| Formula | Space group | System | Functional | Remark | Result |
|---|---|---|---|---|---|
| the product complex of the gas-phase reaction MoF6 + Si(NH2)4 → Mo(NH2)F5 + SiF(NH2)3 | - | singlet; second reactant: a molecular model of an amino group; surface modeled: silicon nitride | ωB97X-D3(BJ) | - | Mo–F distance (bond broken in the reaction) 5.16 Å; Mayer bond order (MBO) of the Mo–F bond cleaved during the reaction 0.00; Si–N distance (bond broken in the reaction) 3.59 Å; Mayer bond order (MBO) of the Si–N bond cleaved during the reaction 0.00; Mo–N distance (bond formed in the reaction) 1.88 Å; Mo–N Mayer BO (bond made in the reaction) 1.49 |
| tantalum arsenide | I41md, #109 | free-standing wire, 1.64 nm across and running along [100],, 42 atoms per repeat, as Ta21As21 | r2SCAN | this method missed its lab check on elements' work functions; partly reconstructed from the ideal cut; magnetic here, unlike the bulk, perhaps spuriously | work function Φ 3.91 eV |
| parallel-stacked bilayer BN (Ab Bc registry) | - | under a vertical pressure of 4 GPa, sites lettered from the bottom, anions in capitals | optB86b-vdW | not checked against measurements; sensitive to the choice of valence shells | vertical separation between the closest atomic planes of neighboring layers 3.022 Å |
| Si3H8* → SiH3SiH2* + SiH3* over the Si-terminated (011) facet of RhSi (MnP-type structure, b < a < c) | - | - | RPBE//rev-vdW-DF2 | it probably has a faster way to split; only an estimate, as no saddle converged; the reactant is unbound in this method, so this means little | ETS − EIS, with the adsorbed reactant as initial state 0.77 eV |
| gaseous TeHBr | - | name: bromohydridotellurium | ωB97X-D3(BJ) | - | zero-point energy EZP 0.195 eV |
| polar orthorhombic (Pca21) ZrO2 with S on 3.12% of the anion sites | - | stress-free, Zr32O62S2 cell, single domain, axis 1 the long one and 3 along the polarization as counted from fluorite | LDA | not checked against measurements | elastic stiffness coefficient c11 (Voigt notation) 387 GPa; elastic stiffness coefficient c22 (Voigt notation) 357 GPa; elastic stiffness coefficient c33 (Voigt notation) 335 GPa; elastic stiffness coefficient c23 (Voigt notation) 129 GPa; elastic stiffness coefficient c13 (Voigt notation) 122 GPa; elastic stiffness coefficient c12 (Voigt notation) 175 GPa |
| gaseous Fe(acac) | - | name: (acetylacetonato)iron | PBE0-D3(BJ)//ωB97X-D3(BJ) | a ground state's spin is unsure | change in electronic energy from sextet to quartet 0.24 eV |
| CHF3 on clean Ru(0001) | - | coverage 0.99 per nm², intact | rev-vdW-DF2 | the same calculation in r2SCAN+rVV10 missed its lab check | ΔE_ads (negative means binding) -0.17 eV |
| a-Si3N4 with 4.3 NH2/nm² and 4.3 NH/nm² | - | bis(tert-butylimido)bis(dimethylamido)molybdenum adsorbed, 2.33 nm² cell | HSE06-D3(BJ)//r²SCAN+rVV10 | not checked against measurements; one patch of a glass that a learned potential made; the slab has a lower form | molecular adsorption energy (negative if bound) -1.22 eV |
| zinc-blende SiGe | - | B atom occupying a Ge lattice site next to H at an interstitial site (B_Ge–H_i), an ordered alloy, charge -1, spin 1/2, about C3v symmetry, nucleus: Si with 4 Ge at 2.39 to 2.41 Å, 3.71 Å from the atom with the most spin, mean of 3 alike | HSE06 | this charge is never the stable one; probably depends on the cell's size; the isotropic part lacks core polarization | weakest principal silicon-29 hyperfine coupling -31.7 MHz; intermediate-magnitude principal value of the ²⁹Si hyperfine tensor -34.1 MHz; silicon-29 hyperfine interaction along the principal axis of strongest coupling -36.6 MHz |
| 180° domain wall on (010) in polar orthorhombic (Pca21) HfO2 | - | with the tetragonal pattern kept and the polar layers shifted by half a cell, strained across the polar axis by 0% along a and +1.5% along b | HSE06 on r²SCAN+rVV10 geometries | not checked against measurements | calculated bandgap (of a single domain, on the supercell's k-mesh) 6.09 eV; calculated bandgap (with the walls, on the supercell's k-mesh) 6.05 eV; valence band maximum referenced to the monodomain VBM 0.05 eV; Ec − Ec(single domain) 0.00 eV |
| alpha-quartz silica | P3221, #154 | F at an interstitial site (F_i) | HSE06 | a lower state may be missing; the guest may have taken a host atom's site; this method missed its lab check | highest stable charge state 1 e |